Rb2PbHgI6 [P1] by r2SCAN+rVV10 → EFG tensor eigenvalue V_zz for Hg 9.77 ×10²¹ V/m², EFG asymmetry parameter η at the Hg site 0.66, Hg quadrupolar coupling magnitude 91.4 MHz, highest NQR transition frequency for Hg 48.9 MHz
W2RhPt [Pmm2] by r2SCAN → EFG tensor eigenvalue V_zz for Pt 16.8 ×10²¹ V/m², EFG asymmetry parameter η at the Pt site 0.17
U3TiSb5 [P6_3/mcm] by r2SCAN+rVV10 → EFG tensor eigenvalue V_zz for Ti -4.19 ×10²¹ V/m², EFG asymmetry parameter η at the Ti site 0.00, Ti quadrupolar coupling magnitude 25.0 MHz, highest NQR transition frequency for Ti 5.36 MHz
Na2HgAuBr6 [P1] by r2SCAN+rVV10 → EFG tensor eigenvalue V_zz for Hg -40.4 ×10²¹ V/m², EFG asymmetry parameter η at the Hg site 0.11, Hg quadrupolar coupling magnitude 378 MHz, highest NQR transition frequency for Hg 189 MHz, EFG tensor eigenvalue V_zz for Au 7.84 ×10²¹ V/m², EFG asymmetry parameter η at the Au site 0.05
HgIn2Ga2Cl6 [P-1] by r2SCAN+rVV10 → EFG tensor eigenvalue V_zz for Hg -3.02 ×10²¹ V/m², EFG asymmetry parameter η at the Hg site 0.81, Hg quadrupolar coupling magnitude 28.3 MHz, highest NQR transition frequency for Hg 15.6 MHz
HgTiTeO6 [P-31c] by r2SCAN → EFG tensor eigenvalue V_zz for Hg -1.80 ×10²¹ V/m², EFG asymmetry parameter η at the Hg site 0.00, Hg quadrupolar coupling magnitude 16.8 MHz, highest NQR transition frequency for Hg 8.42 MHz
SrIrSi [Cmce] by r2SCAN → EFG tensor eigenvalue V_zz for Ir 29.2 ×10²¹ V/m², EFG asymmetry parameter η at the Ir site 0.87
Pt6AuZn [P4/mmm] by r2SCAN → EFG tensor eigenvalue V_zz for Au 1.02 ×10²¹ V/m², EFG asymmetry parameter η at the Au site 0.00, Au quadrupolar coupling magnitude 13.4 MHz, highest NQR transition frequency for Au 6.71 MHz
Ti2Co2Ir2ZnIn [P-4m2] by r2SCAN → EFG tensor eigenvalue V_zz for Ir -0.82 ×10²¹ V/m², EFG asymmetry parameter η at the Ir site 0.82
La2MnIr2 [Immm] by r2SCAN → EFG tensor eigenvalue V_zz for Ir 28.8 ×10²¹ V/m², EFG asymmetry parameter η at the Ir site 1, Ir quadrupolar coupling magnitude 568 MHz, highest NQR transition frequency for Ir 327 MHz
Zr2Ir3Si [R-3m] by r2SCAN → EFG tensor eigenvalue V_zz for Ir -14.6 ×10²¹ V/m², EFG asymmetry parameter η at the Ir site 0.50
Rb3MgHg2Cl9 [P-3m1] by r2SCAN+rVV10 → EFG tensor eigenvalue V_zz for Hg -0.49 ×10²¹ V/m², EFG asymmetry parameter η at the Hg site 0.00